At the optB88-vdW//rev-vdW-DF2 level, the reaction Al(iPr-amd)(CH3)2* → Al(iPr-amd)(CH3)* + CH3* on Al/Cu-terminated θ-CuAl2(101) (iPr-amd: N,N'-diisopropylacetamidinate) (remark: this method puts whole depositions too far uphill) shows a reaction energy for separately adsorbed reactants and products of -0.41 eV. According to RPBE//rev-vdW-DF2, the reaction Rh(cyclo[CH2CH2CHCHCH2CHCHCH])(Cp)* → Rh(Cp)* + cyclo[CH2CH2CHCHCH2CHCHCH]* on Rh(100) (remark: this method puts whole depositions too far uphill; an adsorbate's ring lies on the surface, and has nearly left its metal) has a reaction energy for separately adsorbed reactants and products of -1.12 eV. According to RPBE//rev-vdW-DF2, the reaction Ru(EtCp)* → Ru* + (EtCp)* on Al/Ru-terminated RuAl(110) (remark: this method puts whole depositions too far uphill) has a reaction energy for separately adsorbed reactants and products of 1.40 eV.